- α-stannous oxide (#129): rev-vdW-DF2 energy relative to the Cmc21 structure -118.6 meV/atom